According to r2SCAN ΔSCF on r2SCAN+rVV10 geometries, a surface O atom (bonded to 3 Al; accepting an H bond from O; 2.9 Å below the adsorbate-free surface's top heavy atom) beside intact adsorbed SiF2 on amorphous Al2O3 with 7.2 OH per nm² (coverage 0.90 per nm²) (remark: its lab check passed, but had no case like this; one small patch, and a learned potential made the glass; the surface is metastable, as it has a lower form; a bond of the surface opens) has an O 1s binding energy (referenced to the vacuum level of the adsorbate-free surface, calibrated to one measured line) of 535.99 eV, a binding energy offset of the oxygen 1s photoemission peak from the substrate's own peak of -0.04 eV, an initial-state part of BE(O 1s) − BE(substrate O 1s) of -0.16 eV and an O 1s final-state shift vs. the substrate line of 0.12 eV.
At the HSE06 ΔSCF on r2SCAN+rVV10 geometries level, a surface O atom (bonded to Si, and to Zr of the adsorbate; accepting an H bond from O; 0.3 Å above the adsorbate-free surface's top heavy atom) beside reacted Zr(NMe2)4 (turned into C8H25N4Zr (with H from the slab, on O)) on α-quartz SiO2(0001) with 9.7 geminal silanols per nm² (coverage 0.70 per nm²) (remark: its lab check passed, but had no case like this; other products may be lower) shows an O 1s binding energy (referenced to the vacuum level of the adsorbate-free surface, calibrated to one measured line) of 536.00 eV and a binding energy offset of the oxygen 1s photoemission peak from the substrate's own peak of -1.98 eV.
According to HSE06 ΔSCF on r2SCAN+rVV10 geometries, a surface O atom (bonded to 2 H and Hf; donating an H bond to O; 0.1 Å below the adsorbate-free surface's top heavy atom) beside reacted SiCl4 (split into Cl3Si (on O) and Cl (on Hf)) on a-HfO₂ functionalized with OH at 6.7 groups/nm² (coverage 0.84 per nm²) (remark: its lab check passed, but had no case like this; one small patch, and a learned potential made the glass; other products may be lower) has an O 1s binding energy (referenced to the vacuum level of the adsorbate-free surface, calibrated to one measured line) of 538.94 eV and a binding energy offset of the oxygen 1s photoemission peak from the substrate's own peak of 4.59 eV.